Simulation summary

We ran r²SCAN on Ca3AlN3 (space group Cmcm) and found that its average Bader volume per Ca atom is 13.2 Å³, its average Bader volume per Al atom is 7.0 Å³ and its average Bader volume per N atom is 21.1 Å³.
We ran r²SCAN on ZrIr2Si2 (space group No. 139) and found that its average Bader volume per Zr atom is 14.1 Å³, its average Bader volume per Ir atom is 20.5 Å³ and its average Bader volume per Si atom is 11.1 Å³.
When Tl2InUS4 (space group No. 10) is calculated with r2SCAN+rVV10, the average Bader volume per Tl atom is 29.8 Å³, the average Bader volume per In atom is 16.6 Å³, the average Bader volume per U atom is 20.7 Å³ and the average Bader volume per S atom is 27.3 Å³.
When DyPd2Ge (space group No. 62) is calculated with r²SCAN, the average Bader volume per Dy atom is 16.2 Å³, the average Bader volume per Pd atom is 19.9 Å³ and the average Bader volume per Ge atom is 16.3 Å³.
When Sr3Au2Sn (space group No. 123) is calculated with r²SCAN, the average Bader volume per Sr atom is 20.0 Å³, the average Bader volume per Au atom is 36.5 Å³ and the average Bader volume per Sn atom is 43.0 Å³.
We ran r²SCAN on KHf2N3 (space group No. 63) and found that its average Bader volume per K atom is 17.4 Å³, its average Bader volume per Hf atom is 12.1 Å³ and its average Bader volume per N atom is 17.4 Å³.
We ran r²SCAN on Ba2CaMnN4 (space group Pbca) and found that its average Bader volume per Ba atom is 25.1 Å³, its average Bader volume per Ca atom is 13.0 Å³, its average Bader volume per Mn atom is 7.9 Å³ and its average Bader volume per N atom is 17.5 Å³.
When Bi2Ga2Al2O9 (space group No. 55) is calculated with r²SCAN, the average Bader volume per Bi atom is 20.2 Å³, the average Bader volume per Ga atom is 8.5 Å³, the average Bader volume per Al atom is 3.2 Å³ and the average Bader volume per O atom is 13.6 Å³.
We ran r2SCAN+rVV10 on K2LiNbS4 (space group No. 2) and found that its average Bader volume per K atom is 22.0 Å³, its average Bader volume per Li atom is 3.7 Å³, its average Bader volume per Nb atom is 14.3 Å³ and its average Bader volume per S atom is 36.6 Å³.
When ScMnSi (space group No. 129) is calculated with r²SCAN, the average Bader volume per Sc atom is 11.9 Å³, the average Bader volume per Mn atom is 13.3 Å³ and the average Bader volume per Si atom is 24.9 Å³.
When CeGdO2S (space group No. 156) is calculated with r²SCAN, the average Bader volume per Ce atom is 18.4 Å³, the average Bader volume per Gd atom is 15.5 Å³, the average Bader volume per O atom is 14.5 Å³ and the average Bader volume per S atom is 27.6 Å³.
We ran r²SCAN on Ba2Au3Zn4In (space group No. 115) and found that its average Bader volume per Ba atom is 26.3 Å³, its average Bader volume per Au atom is 28.5 Å³, its average Bader volume per Zn atom is 17.3 Å³ and its average Bader volume per In atom is 24.7 Å³.
We ran r²SCAN on La2In3Ga (space group No. 69) and found that its average Bader volume per La atom is 26.0 Å³, its average Bader volume per In atom is 30.5 Å³ and its average Bader volume per Ga atom is 26.1 Å³.
When CaZn2Ga6 (space group No. 123) is calculated with r²SCAN, the average Bader volume per Ca atom is 14.6 Å³, the average Bader volume per Zn atom is 19.8 Å³ and the average Bader volume per Ga atom is 18.6 Å³.
We ran r²SCAN on Sc4PdGa3 (space group No. 25) and found that its average Bader volume per Sc atom is 12.4 Å³, its average Bader volume per Pd atom is 27.5 Å³ and its average Bader volume per Ga atom is 25.9 Å³.
We ran r²SCAN on Ca4Cd3In (space group I4/mmm) and found that its average Bader volume per Ca atom is 15.8 Å³, its average Bader volume per Cd atom is 38.9 Å³ and its average Bader volume per In atom is 43.3 Å³.